According to DFT (LDA), a neutral Li vacancy (site 2 of 3) in Li5HF4 (space group R-3m) (40-atom cell, from the pure elements) (remark: doubtful: it includes the strain energy of another functional's geometry) has a defect formation energy of 4.10 eV. At the TM level, the neutral He<sub>i</sub> defect in hexagonal LaHfGe<sub>3</sub> (space group P6<sub>3</sub>/mmc) (30-atom supercell, referenced to the pure elements) (remark: doubtful: it includes the strain energy of another functional's geometry) shows a defect formation energy of 2.04 eV. At the PET-OMat-S (machine-learned potential) level, the neutral V<sub>Pt</sub> defect (site 2 of 4) in tetragonal MoPt<sub>9</sub>In<sub>2</sub> (space group P4/mmm) (24-atom supercell, referenced to the pure elements) shows a defect formation energy of 0.71 eV. According to DFT-r2SCAN, a neutral Sn-on-Mg antisite (site 3 of 5) in Mg12InSn3 (space group P4/mmm) (32-atom cell, from the pure elements) has a defect formation energy of 0.40 eV.